First-principles data

MgCaTe2 (space group P4/mmm, no. 123); DFT (LDA); softest optical mode frequency at q = 0 (negative if unstable): 39.64 cm⁻¹